Calculated properties

1. In2TeSe (space group P-3m1), sheet, 1 layer: HSE06+D3 cleavage energy Ecl 0.18 J/m²
2. InSb5Te9 (space group Cm), two-dimensional structure, thickness 1 layer: rVV10 cleavage energy Ecl 0.44 J/m²
3. Zr2TiSn2Se10 (space group C2/m), sheet, 2 layers: HSE06+D3 cleavage energy Ecl 0.24 J/m²
4. InAlS3 (space group C2/m), two-dimensional structure, 2L: optPBE-vdW cleavage energy Ecl 0.31 J/m²